r²SCAN predicts that a (10-10)-oriented Ge3TaTi4 surface in P-31m has a surface energy of 2.15 J/m².